We ran r2SCAN on Sn on In's site next to interstitial H in zinc-blende InP (F-43m) (charge 0) (remark: such values missed their lab check, which had only other elements; one k-point can split like atoms by about 0.3 eV) and found that its initial-state P 2p binding-energy shift from the perfect crystal (one atom 0.8 Å from the defect's centre) is 0.05 eV, its initial-state In 3d binding-energy shift from the perfect crystal (mean over 3 atoms 2.7 Å from the defect's centre) is -0.04 eV, its initial-state P 2p binding-energy shift from the perfect crystal (mean over 5 atoms 4.2 Å from the defect's centre) is 0.05 eV, its initial-state P 2p binding-energy shift from the perfect crystal (mean over 3 atoms 4.3 Å from the defect's centre) is -0.06 eV, its initial-state In 3d binding-energy shift from the perfect crystal (mean over 4 atoms 4.9 Å from the defect's centre) is 0.03 eV and its initial-state In 3d binding-energy shift from the perfect crystal (mean over 3 atoms 6.5 Å from the defect's centre) is -0.09 eV.